Simulation summary

We ran HSE06 on tetragonal AlZn$_{3}$Pt$_{4}$La$_{2}$ (P$\bar{4}$m2, no. 115) and found that its density of states within about 0.4 eV of the Fermi level is 0.465 states/eV per atom. We ran r2SCAN on an orthorhombic strontium tellurate(100) slab (Pbcn, no. 60) (8.4 Å thick) and found that its ionization energy is 6.70 eV.